DFT results

With DFT-LDA, we obtain for titanium orthosilicate (TiSiO$_4$) [Cmmm, no. 65] (+1.5% biaxial strain in the (001) plane) an E$_{strain}$ of 5.531 meV per atom and an average in-plane stress (tensile positive) of 6.871 GPa.